Calculated properties

Crystal	Space group	Functional	Result
Ca2AuGa3	Cm	r2SCAN	⟨q_Bader⟩(Ca) 1.38 e; ⟨q_Bader⟩(Au) -1.38 e; ⟨q_Bader⟩(Ga) -0.46 e
LaMg3Pd2 intermetallic	C2/m, monoclinic	r2SCAN	⟨q_Bader⟩(La) 1.46 e; ⟨q_Bader⟩(Mg) 1.34 e; ⟨q_Bader⟩(Pd) -2.74 e
MgCoGa	Imma	r2SCAN	⟨q_Bader⟩(Mg) 1.58 e; ⟨q_Bader⟩(Co) -0.85 e; ⟨q_Bader⟩(Ga) -0.73 e
cesium silver plutonium chloride (Cs3Ag2PuCl9)	P-3m1, trigonal	r²SCAN+U	⟨q_Bader⟩(Cs) 0.89 e; ⟨q_Bader⟩(Ag) 0.70 e; ⟨q_Bader⟩(Pu) 2.16 e; ⟨q_Bader⟩(Cl) -0.69 e
Sc4HfZn5 intermetallic	P4/mmm, tetragonal	r2SCAN	⟨q_Bader⟩(Sc) 1.45 e; ⟨q_Bader⟩(Hf) 1.07 e; ⟨q_Bader⟩(Zn) -1.37 e
Sc2Ni4Ga3 intermetallic	Cmce, orthorhombic	r2SCAN	⟨q_Bader⟩(Sc) 1.58 e; ⟨q_Bader⟩(Ni) -0.70 e; ⟨q_Bader⟩(Ga) -0.11 e
gold plutonium bromide (Au2PuBr6)	C2/c, monoclinic	r²SCAN+rVV10	⟨q_Bader⟩(Au) 0.25 e; ⟨q_Bader⟩(Pu) 2.04 e; ⟨q_Bader⟩(Br) -0.42 e
AmB4O8	C2/c, monoclinic	r2SCAN	⟨q_Bader⟩(Am) 2.46 e; ⟨q_Bader⟩(B) 2.44 e; ⟨q_Bader⟩(O) -1.53 e